Computed values

| compound | space group | case | method | remark | result |
|---|---|---|---|---|---|
| the reaction CHNH* → CNH* + H* on Al/Cu-terminated η2-CuAl(001) (axes b < c < a) | - | - | rev-vdW-DF2 | - | C-H distance in the transition state (breaking bond) 1.79 Å; magnitude of the transition state's imaginary frequency (rigid slab) 647 cm-1; net Bader charge on the adsorbate in the transition state -1.85 e; zero-point correction to the forward barrier -0.18 eV |
| GaP (gallium phosphide) | - | Mn substitutional on Ga, charge 0, spin 2, about C3v symmetry, nucleus: P with 4 Ga at 2.36 Å, 5.98 Å from the atom with the most spin, mean of 3 alike | DD-PBE0 on HSE06 geometries | - | net spin on the atom (in its Voronoi cell) -0.020 electrons |
| O vacancy with 2 added F atoms near the amorphous Al2O3/bixbyite In2O3(001) interface | - | 4.7 Å past interface 1 into the bixbyite In2O3 | DFT-r2SCAN | one site in one model; not checked against measurements | binding energy (positive if bound) relative to 2 separate atoms of interstitial F 7.2 Å into the bixbyite In2O3 (Fermi level at the VBM of bixbyite In2O3) 4.16 eV |
| HCHO adsorbed on Mo(110) precovered with 2.3 acac per nm² | - | 1.75 nm² cell, acac: acetylacetonate | RPBE//rev-vdW-DF2 | the same calculation in rev-vdW-DF2 missed its lab check on clean surfaces; the layer has a lower arrangement that the search missed; the clean surface's cell may differ in width | change in adsorption energy from the clean surface (positive if weaker) 0.80 eV |
| reaction Al(Me-amd)Cl2* → Al(Me-amd)Cl* + Cl* on Al-terminated NiAl(100) | - | Me-amd: N,N'-dimethylacetamidinate | harmonic transition-state theory on r2SCAN+rVV10//rev-vdW-DF2 | the same calculation in rev-vdW-DF2 missed its lab check on barriers | log10 of the forward rate constant in s⁻¹ (200 °C) 7.6; log10 of the forward rate constant in s⁻¹ (300 °C) 8.6; log10 of the forward rate constant in s⁻¹ (400 °C) 9.3; log10 of the backward rate constant in s⁻¹ (300 °C, per site at unit coverages) 7.5; log10 of the reaction probability per collision from the gas (300 °C) 0.0 |
| amorphous ternary oxide containing gallium and zinc in a mole ratio of 2 to 1 | - | Ga atom (with a share of the trapped electrons; neighbours O at 1.91, 1.93 and 1.96 Å; nearest metal Zn at 2.37 Å; 2.37 Å from the defect) at an O vacancy holding one H (charge -1; as H on metal; the missing O was bonded to 2 Ga and 1 Zn; nearest metals Zn at 1.8 Å, Ga at 1.8 Å, Ga at 2.4 Å, Ga at 3.0 Å and Ga at 3.2 Å) | DFT-r2SCAN | not checked against measurements; a learned potential made the glass; it may ionize in a larger cell; metals trap two of the electrons; without the cell's charged background, about 0.2 eV higher per unit of positive charge; with the core hole its sign may differ | initial-state Ga 1s binding-energy shift (relative to its element's mean in the defect-free film) -0.51 eV; initial-state Ga 1s binding-energy shift (relative to the same atom without the defect) -0.08 eV |
| heavily Si-doped InAlP2 (P-4m2) with 6.25% substitution on the In sublattice (6.8×10²⁰ cm⁻³) | - | ordered alloy, neutral dopants in a periodic supercell, undoped r2SCAN lattice parameters, without SOC | HSE06 on r2SCAN geometries | not checked against measurements; the sampled k-points may miss some valleys | Fermi level above the conduction band edge 0.256 eV |
| AlTi2N | P6_3/mmc, hexagonal | vanadium substitutional on Al | DFT-r2SCAN | - | Bader charge of V -0.40 e; magnetic moment of V 1.87 μB; relaxation volume 0.3 Å³; shortest V-Ti distance 2.82 Å; shortest V-Al distance 2.93 Å |
| F diffusion along the coincidence interface of Ru(0001) with Si-terminated 3C-SiC(111) | - | 4:3 coincidence cell, rotation angle 30°, SiC strained by 1.4% and 1.4% | DFT-PBEsol | the same calculation in r2SCAN missed its lab check; an idealized interface | energy of the substitutional F above the most stable state of F there 0.00 eV; energy of the interstitial F above the most stable state of F there 0.89 eV |
| HfO2:(La,Ta) in the polar Pca2₁ phase, on 6.25% and 6.25% of cation sites respectively | - | film orientation (001), biaxial strain +2%, one Hf28La2Ta2O64 SQS, switching path: uniform, polar ↔ spacer layer swap | DFT-PBEsol | the same calculation in r2SCAN+rVV10 missed its lab check; real films switch at far lower fields | intrinsic coercive field from the path's steepest slope (forward) 28.9 MV/cm; intrinsic coercive field from the path's steepest slope (backward) 25.0 MV/cm |
| amorphous ternary oxide containing indium and zinc in a mole ratio of 2 to 1 | - | O atom (neighbours In at 2.10 Å (which has 6 O), In at 2.11 Å (6 O), Zn at 2.14 Å (5 O), In at 2.18 Å (4 O); 2.85 Å from the defect) at an O vacancy holding one H (charge 0; as H on metal; the missing O was bonded to 2 In and 1 Zn; nearest metals In at 2.1 Å, In at 2.2 Å, Zn at 2.8 Å, In at 3.5 Å and Zn at 3.7 Å) | DFT-r2SCAN | a learned potential made the glass; it may ionize in a larger cell; this form is never the stable one in HSE06 | net s spin on the atom (in its PAW sphere) 0.008 electrons; net p spin on the atom (in its PAW sphere) 0.058 electrons |
| shorted metal-ferroelectric-metal structure of Pca2_1 Hf0.5Zr0.5O2(001) with O-terminated IrO2(100) as top and bottom electrodes | - | 8 cation planes thick, ordered alloy, rutile IrO2 strained to fit the film, abrupt single-domain model, polarization counted from cubic fluorite, with 1/2 O removed and 1/2 F added for each outermost cation at its top interface, polarized away from the top interface | TASK on r2SCAN+rVV10 geometries | the same calculation in HSE06 missed its lab check | electron barrier (interface that the polarization points away from) 3.40 eV; electron barrier (interface that the polarization points toward) 2.04 eV; hole barrier (interface that the polarization points away from) 1.92 eV; hole barrier (interface that the polarization points toward) 3.27 eV |
| transition state no. 3 for Ge-O bond cleavage of the GeO2 cluster model Ge(OH)3-OGe(OH)3 by aqueous H3O⁺-assisted acid hydrolysis | - | 6 further explicit waters, etchant at 1 mol/L, associative path; at this point: H transfer | B3LYP-D4/C-PCM | - | Ge-O distance (bond to the leaving group) 2.024 Å; magnitude of the imaginary frequency 604 cm-1 |
| H interstitial close to the Ge(001)/HfO2 interface | - | 0.5 Å into the Ge from interface 2, the lower (001) face of Ge against HfO2, bonded to 1 O at charge +1, bonded to 1 O at charge -1 | DFT-HSE06 | one site in one model; its depth differs with its charge | net spin moment (charge state +1) 0.00 μB; length of the H atom's shortest bond, to O (charge state +1) 0.958 Å; intrinsic atomic orbital (IAO) charge of the H atom (charge state +1) 0.38 e |
| 2×1-reconstructed Si(001), otherwise H-terminated | - | reaction GeH3SiH3(g) → GeH3* + SiH3* (dissociative adsorption) at neighbouring atoms of two dimers in one row (bare Si and bare Si), 2.36 nm² slab cell | transition-state theory on rev-vdW-DF2//r2SCAN+rVV10 | r2SCAN+rVV10 missed its lab check on barriers | log10 of the rate of crossing the barrier in s⁻¹ (from the gas at 1 Torr, per free site, 400 °C) 3.5; log10 of the rate of crossing the barrier in s⁻¹ (from the gas at 1 Torr, per free site, 600 °C) 3.0; log10 of the rate of crossing the barrier in s⁻¹ (from the gas at 1 Torr, per free site, 800 °C) 2.7; log10 of the rate of crossing the barrier in s⁻¹ (from the gas at 1 Torr, per free site, 1000 °C) 2.6; log10 of the rate constant of crossing the barrier in s⁻¹ (from the adsorbed state, 400 °C) 10.4; log10 of the rate constant of crossing the barrier in s⁻¹ (from the adsorbed state, 600 °C) 10.8 |
| homogeneous gas reaction in which MoHCl3 and SiH4 swap ligands to yield MoH2Cl2 and SiH3Cl | - | - | PBE0-D3(BJ)//ωB97X-D3(BJ) | not checked against measurements | reaction enthalpy at 298 K 57.3 kJ/mol |
| pristine (10-10) surface of wurtzite ZnO | - | ordered monolayer of the phosphonic acid C12H24F3O3P (R-PO(OH)2 → RPO3H* + H*, R = 12,12,12-trifluorododecyl, H* on a surface anion) | rev-vdW-DF2 | not checked against measurements; a small difference, which magnifies errors; at one density or more, protons moved, so the layer isn't quite the equation's product | reaction energy per added molecule (on going from 2.39 to 2.98 per nm², negative if favourable) -4.3 eV; reaction energy per added molecule (on going from 2.98 to 3.98 per nm², negative if favourable) -2.9 eV |
| polar Pca2₁ ZrO2 containing Sc on 12.5% of cation sites together with compensating O-site vacancies on 3.12% of O sites | - | 0% biaxially strained (111) film, disorder represented by a single Zr28Sc4O62 SQS, concerted polarization flip along the tetragonal pathway | DFT-r2SCAN | the same calculation in r2SCAN+rVV10 missed its lab check; the polar phase is strongly distorted; real films switch at far lower fields | intrinsic coercive field from the path's steepest slope (forward) 4.5 MV/cm; intrinsic coercive field from the path's steepest slope (backward) 3.6 MV/cm |
| diamond (Fd-3m) with As on 3.12% of the C sites (5.5×10²¹ cm⁻³) | - | periodic array of neutral dopants, at the undoped r2SCAN lattice, no spin-orbit coupling | TASK on r2SCAN geometries | not checked against measurements | shift of the valence band edge on doping (aligned at the host's cores) 0.002 eV; spectral weight kept by the valence band edge 95 %; share of the valence band edge on As 4.7 %; shift of the conduction band edge on doping (aligned at the host's cores) -0.348 eV; spectral weight kept by the conduction band edge 96 %; share of the conduction band edge on As 13 % |
| H-Ge(111) surface with each top Ge atom singly terminated | - | etch step (*Ge)Ge(OH)3 + HF(g) → *GeH + GeF(OH)3(g) (HF breaking the last Ge-Ge back bond), periodic slab with a lateral area of 1.25 nm² | RPBE//r2SCAN+rVV10 | not checked against measurements | adsorption energy before reaction (negative if bound) -0.33 eV; reaction energy (from the separated reactants to the separated products) -0.20 eV; reaction energy (from the separated reactants to the adsorbed products, before desorption) 0.02 eV; desorption energy of the gaseous product -0.22 eV |
| PH3 on rutile GeO2(110) with a fluorinated surface of 5.6 terminal and 5.6 bridging F per nm² | - | intact molecule, surface coverage 0.93 nm^-2 | HSE06-D3//r2SCAN+rVV10 | not checked against measurements; depends on the slab's thickness | adsorption energy (negative if bound) -0.27 eV |
| Al(CH3)2 adsorbed on the I-precovered (5.2 nm⁻²), Al/Sc-terminated Al3Sc(111) surface | - | simulation cell of 1.16 nm² in the surface plane | r2SCAN+rVV10//rev-vdW-DF2 | the same calculation in rev-vdW-DF2 missed its lab check on clean surfaces; the layer rearranges into a higher form than its reference, and a lower one may exist | formation energy (against Al(s), CH4(g) and H2(g)) 0.67 eV; change in adsorption energy from the clean surface (positive if weaker) 0.34 eV |
| clean Cu(111) | - | reaction N2H4 → NH2* + NH2* (dissociative adsorption), 0.88 nm² slab cell | transition-state theory on RPBE//r2SCAN+rVV10 | r2SCAN+rVV10 missed its lab check on barriers | log10 of the rate of crossing the barrier in s⁻¹ (from the gas at 1 Torr, per free site, 100 °C) -9.0; log10 of the rate of crossing the barrier in s⁻¹ (from the gas at 1 Torr, per free site, 200 °C) -6.6; log10 of the rate of crossing the barrier in s⁻¹ (from the gas at 1 Torr, per free site, 300 °C) -5.0; log10 of the rate of crossing the barrier in s⁻¹ (from the gas at 1 Torr, per free site, 400 °C) -3.9 |
| H3PO4-assisted hydrolysis of the Si–N bond in the silicon nitride cluster model SiF3-NHSi(NH2)3 in aqueous solution | - | 3 added explicit waters, c(etchant) = 1 mol/L, along the associative path | LC-ωPBE-D3(BJ)/SMD//B3LYP-D4 | this method missed its lab check; the change with temperature is unreliable; ωB97M-V's Si-N barriers are far below those from measured etch rates | log10 of the Eyring rate per bond in s⁻¹ (80 °C, 1 mol/L of etchant) 9.0; log10 of the Eyring rate per bond in s⁻¹ (160 °C, 1 mol/L of etchant) 9.0 |